Calculations on In2(CN2)3 (R-3c) with r2SCAN yield a largest principal value of the r2SCAN BTE lattice thermal conductivity tensor at 300 K of 6.67 W/mK.
With r2SCAN, we obtain for ZnAl2S4 (Fd-3m) a largest principal value of the r2SCAN BTE lattice thermal conductivity tensor at 300 K of 11.78 W/mK.
With r2SCAN, we obtain for Zn5Se4S (R3m) a largest principal value of the r2SCAN BTE lattice thermal conductivity tensor at 300 K of 15.65 W/mK.
With r2SCAN, we obtain for Cd5Te4S (I-4) (temperature: 300) a largest principal value of the r2SCAN BTE lattice thermal conductivity tensor at 300 K of 4.29 W/mK, an average LTC at 300 K excluding isotope scattering, from r2SCAN Boltzmann transport calculations of 4.14 W/mK, a four-phonon contribution to the total scattering rate of heat-carrying phonons at 300 K (BTE, r2SCAN) of 22.6 %, a phonon MFP at 50% of cumulative κ_L at 300 K from the Boltzmann transport equation with r2SCAN of 209.2 nm, a r2SCAN phonon thermal conductivity in the a direction at 300 K from Boltzmann transport theory of 4.29 W/mK and a lattice thermal cond. κ_latt ∥ b (T = 300 K, r2SCAN, Boltzmann eq.) of 4.29 W/mK.
Calculations on Cu₂InAlSe₂S₂ (No. 5) with r2SCAN yield a largest principal value of the r2SCAN BTE lattice thermal conductivity tensor at 300 K of 5.51 W/mK.
With r2SCAN, we obtain for Cu₂CdSiS₄ (No. 121) (temperature: 300) a largest principal value of the r2SCAN BTE lattice thermal conductivity tensor at 300 K of 4.46 W/mK, an average LTC at 300 K excluding isotope scattering, from r2SCAN Boltzmann transport calculations of 4.14 W/mK, a four-phonon contribution to the total scattering rate of heat-carrying phonons at 300 K (BTE, r2SCAN) of 18.5 %, a phonon MFP at 50% of cumulative κ_L at 300 K from the Boltzmann transport equation with r2SCAN of 118.2 nm, a r2SCAN phonon thermal conductivity in the a direction at 300 K from Boltzmann transport theory of 4.46 W/mK and a lattice thermal cond. κ_latt ∥ b (T = 300 K, r2SCAN, Boltzmann eq.) of 4.46 W/mK.
Calculations on In3AlO6 (R-3) with r2SCAN yield a largest principal value of the r2SCAN BTE lattice thermal conductivity tensor at 300 K of 13.59 W/mK.
Calculations on Ga2SiO5 (Pnnm) with r2SCAN yield a largest principal value of the r2SCAN BTE lattice thermal conductivity tensor at 300 K of 6.55 W/mK.
Calculations on potassium tetraselenoantimonate (No. 161) with r2SCAN+rVV10 yield a largest principal value of the r2SCAN BTE lattice thermal conductivity tensor at 300 K of 0.35 W/mK.
With r2SCAN, we obtain for indium tellurate (No. 136) a largest principal value of the r2SCAN BTE lattice thermal conductivity tensor at 300 K of 20.50 W/mK.
Calculations on NaAgV₂O₄F₄ (No. 13) with r2SCAN yield a largest principal value of the r2SCAN BTE lattice thermal conductivity tensor at 300 K of 2.49 W/mK and a relative increase in r²SCAN κ_lat at T = 300 K on removing phonon-isotope scattering of 0.12 %.
With r2SCAN, we obtain for Cd₃Te₂S (No. 156) a largest principal value of the r2SCAN BTE lattice thermal conductivity tensor at 300 K of 3.65 W/mK, an average LTC at 300 K excluding isotope scattering, from r2SCAN Boltzmann transport calculations of 3.64 W/mK, a four-phonon contribution to the total scattering rate of heat-carrying phonons at 300 K (BTE, r2SCAN) of 27.2 %, a phonon MFP at 50% of cumulative κ_L at 300 K from the Boltzmann transport equation with r2SCAN of 115.4 nm, a r2SCAN phonon thermal conductivity in the a direction at 300 K from Boltzmann transport theory of 3.65 W/mK and a lattice thermal cond. κ_latt ∥ b (T = 300 K, r2SCAN, Boltzmann eq.) of 3.65 W/mK.
With r2SCAN, we obtain for AgGa₂AsSe₂ (No. 119) a largest principal value of the r2SCAN BTE lattice thermal conductivity tensor at 300 K of 2.44 W/mK.
Calculations on ordered Ge₀.₅Si₀.₅O₂ (No. 152) (temperature: 300) with r2SCAN yield a largest principal value of the r2SCAN BTE lattice thermal conductivity tensor at 300 K of 9.49 W/mK, an average LTC at 300 K excluding isotope scattering, from r2SCAN Boltzmann transport calculations of 6.53 W/mK, a four-phonon contribution to the total scattering rate of heat-carrying phonons at 300 K (BTE, r2SCAN) of 21.0 %, a phonon MFP at 50% of cumulative κ_L at 300 K from the Boltzmann transport equation with r2SCAN of 46.6 nm, a r2SCAN phonon thermal conductivity in the a direction at 300 K from Boltzmann transport theory of 4.97 W/mK and a lattice thermal cond. κ_latt ∥ b (T = 300 K, r2SCAN, Boltzmann eq.) of 4.97 W/mK.
With r2SCAN, we obtain for Hf2ZrN4 (Cmcm) a largest principal value of the r2SCAN BTE lattice thermal conductivity tensor at 300 K of 19.64 W/mK.
Calculations on cadmium tin phosphide chalcopyrite with r2SCAN yield a largest principal value of the r2SCAN BTE lattice thermal conductivity tensor at 300 K of 17.71 W/mK and a relative increase in r²SCAN κ_lat at T = 300 K on removing phonon-isotope scattering of 4.4 %.